Calculated properties

Task: estimate the result of a collision-limit estimate on PBE0-D3(BJ) for the gas-phase reaction MgCp(OSiMe3) → MgCp + OSiMe3 (remark: not checked against measurements).
Answer: log10 of the upper limit to the high-pressure-limit rate constant (s⁻¹) at 200 °C -32.5, log10 of the upper limit to the high-pressure-limit rate constant (s⁻¹) at 300 °C -23.6 and log10 of the upper limit to the high-pressure-limit rate constant (s⁻¹) at 400 °C -17.3